{"compound": "Mo (bcc) sigma-5 (310)[001] symmetric tilt boundary containing Cu", "system": "substituting on the most compressed Mo site, one solute atom per 0.78 nm²", "method": "DFT (r2SCAN)", "remark": "this method missed its lab check", "E_seg relative to a substitutional site in bulk Mo (negative if bound) [eV]": 0.02}